Task: estimate the r2SCAN result for sinoite (disilicon dinitride oxide).
Answer: theoretical minimum direct band gap 5.61 eV

Task: estimate the r2SCAN+rVV10 result for WB2S4 (R-3m) (temperature: 300).
Answer: isotopically pure average lattice thermal conductivity at 300 K (r2SCAN, BTE) 178.26 W m-1 K-1, four-phonon contribution to the total scattering rate of heat-carrying phonons at 300 K (BTE, r2SCAN) 5.0 % and phonon mean-free-path at a normalised accumulated thermal conductivity of 0.5 at 300 K (Peierls–Boltzmann equation, r²SCAN) 312.4 nm

Q: What does r2SCAN give for MoMg3O2N2 (P63/mmc, No. 194)?
A: The cell volume per atom is 9.4 Å³ per atom.

Task: estimate the r2SCAN+rVV10 result for Cd3Hg3RbGeAs3S12 (R3, No. 146).
Answer: cell volume per atom 25.3 Å³ per atom

Task: estimate the a thermal average over PBEsol's bands (fitted to HSE06's, with spin-orbit coupling) result for InRhTaLi (F-43m, No. 216) (carriers: holes).
Answer: m*h,cond (HSE06 bands) 0.469 m_e

Task: estimate the r2SCAN+rVV10 result for Pb2P3O10 (Cm, No. 8).
Answer: net transport spin polarization along the majority-spin direction 0.00 %, rms group velocity of electrons at the Fermi energy 1.85 10⁵ m/s, minimum directional plasma frequency 1.02 eV, ρλ product 43.6 10⁻¹⁶ Ω m², best-axis ρλ product 25.7 10⁻¹⁶ Ω m² and resistivity × electron MFP, worst axis 84.1 10⁻¹⁶ Ω m²

Q: What does r2SCAN give for AlGaBaO4 (P21, No. 4)?
A: The crystal density is 4.60 g/cm3, the decomposition energy (negative if stable) is 10 meV atom⁻¹ and the cohesive energy (E_coh) is 5.69 eV per atom.

Q: What does r2SCAN give for Mg2GeS4 (Pnma, No. 62)?
A: The crystal density is 2.87 g/cm3, the decomposition energy (negative if stable) is -38 meV atom⁻¹ and the cohesive energy (E_coh) is 3.90 eV per atom.

Q: What does HSE06+D3 give for AgSi2SbAs2 (Cmc21, No. 36)?
A: The E_f is 0.10 eV per atom.

Q: What does r2SCAN+rVV10 give for CaBa3Te2S3 (P63/m, No. 176)?
A: The cell volume per atom is 30.9 Å³ per atom.

Task: estimate the r2SCAN+rVV10 result for Bi2SnIn2 (C2/m, No. 12).
Answer: magnetization M 0.00 μB per atom

Task: estimate the r2SCAN+rVV10 result for the (110) surface of NaIn2S3 (Immm).
Answer: specific surface energy 0.39 J m⁻²